At the r²SCAN+rVV10 level, trigonal calcium copper sulfide (CaCu₂S₂) (P3̄m1, trigonal) shows a magnetization M of 0.00 Bohr magnetons per atom.
According to DFT (PBE), hexagonal intermetallic LiCu₂Be₃ (P6/mmm, hexagonal) has a magnetization M of 0.00 Bohr magnetons per atom.
At the DFT (PBE) level, trigonal sodium fluoride (Na₃F₂) (P3̄m1, trigonal) shows a magnetization M of 0.00 Bohr magnetons per atom.
According to r²SCAN+rVV10, cubic cesium magnesium fluoride (CsMgF₃) (Pm3̄m, cubic) has a magnetization M of 0.00 Bohr magnetons per atom.
At the DFT (r2SCAN) level, hexagonal intermetallic NiGa (P6/mmm, hexagonal) shows a magnetization M of 0.00 Bohr magnetons per atom.
According to DFT (r2SCAN), Ba5Ga5Sn (P-6m2) has a magnetization M of 0.00 Bohr magnetons per atom.
At the DFT (r2SCAN) level, hexagonal Sc₃N₂S (P6₃/mmc, hexagonal) shows a magnetization M of 0.00 Bohr magnetons per atom.
According to r²SCAN+rVV10, tetragonal cesium bismuth telluride (CsBiTe₄) (P4/nbm, tetragonal) has a magnetization M of 0.00 Bohr magnetons per atom.
According to hybrid DFT (HSE06), CuAu-ordered CuAlSe2 (P-4m2) has a magnetization M of 0.00 Bohr magnetons per atom.
According to r²SCAN+rVV10, NbMoO5(ClO2) (P1) has a magnetization M of 0.00 Bohr magnetons per atom.
At the DFT (r2SCAN) level, NaBiF4 (R-3m) shows a magnetization M of 0.00 Bohr magnetons per atom.
According to DFT (r2SCAN), Ba2HoBiO6 (R-3) (remark: 4f moments left out) has a magnetization M of 0.00 Bohr magnetons per atom.
At the DFT (r2SCAN) level, trigonal lithium mercury gallium fluoride (LiHgGaF₆) (P3̄1c, trigonal) shows a magnetization M of 0.00 Bohr magnetons per atom.
According to DFT (PBEsol), monoclinic Ir₂GeSi (P2₁/m, monoclinic) has a magnetization M of 0.00 Bohr magnetons per atom.
According to DFT (PBEsol), hexagonal lutetium ruthenium boride (LuRu₃B₂) (P6/mmm, hexagonal) has a magnetization M of 0.00 Bohr magnetons per atom.
At the DFT (r2SCAN) level, rhombohedral palladium tin sulfide (Pd₃Sn₂S₂) (R3̄m, rhombohedral) shows a magnetization M of 0.00 Bohr magnetons per atom.